Simulation summary

Measurements on GaP (F-43m) find an electronic permittivity of 9.1 (optical dielectric constant). According to r2SCAN, on the structure from r2SCAN, cubic gallium phosphide has an ε∞ (r2SCAN) of 9.36.

At the DFT-r2SCAN level, H1 La1 Mn1 Si1 (P4/nmm, tetragonal) shows a cell volume per atom of 17 Å³/atom.

At the DFT-HSE06 level, SrSO4 (strontium sulfate) (Cmcm, orthorhombic) shows a calculated band-gap energy of 7.7 eV.

At the r2SCAN+D4 level, Cl3 H1 O5 (P1, triclinic) shows a calculated Eg^dir of 3.25 eV.

According to DFT-r2SCAN, Ag3 C6 K1 Mn1 N6 (P312, trigonal) has a spin polarisation of the current along its most favourable direction of 0.0 %, a maximum altermagnetic spin splitting of 0.00 eV and an average altermagnetic (AM) splitting of opposite-spin bands of 0.000 eV.

According to r2SCAN+U+rVV10, Mn2FeCl6 (P21212) has a density ρ of 3.24 g/cm³ and an energy relative to competing phases of 12 meV atom⁻¹.

Experiment gives MnFe2O4 (spinel, Fd-3m) an ordered moment of 4.6 μB (for Mn, 4.2 K, tetrahedral A site, neutron diffraction) and a saturation magnetisation of 0.52 T (300 K). According to r2SCAN+U, MnFe2O4 (manganese ferrite) (I-42d, tetragonal) has a highest magnetic moment on any atom of 4.01 μ_B, a saturation magnetization of 0.00 T and an energy of the lowest non-ferromagnetic order relative to the ferromagnetic state of -258 meV per magnetic atom.

At the DFT-HSE06 level, Tl2C2O5 (C2) shows a calculated band-gap energy of 4.5 eV.

At the DFT-PBE level, NaLa2IrO6 (P21/c) shows a calculated band-gap energy of 0.0 eV.

According to r2SCAN+U, F11 Fe4 (P1, triclinic) has a density ρ of 3.28 g/cm³ and an energy relative to competing phases of 70 meV atom⁻¹.

At the DFT-r2SCAN level, CsNbB2O6 (Pmn21) shows an E_form of -2.7 eV atom⁻¹.

At the DFT-HSE06 level, Ba2 F1 O3 Tl1 (P4/nmm, tetragonal) shows a calculated Eg^dir of 2.73 eV.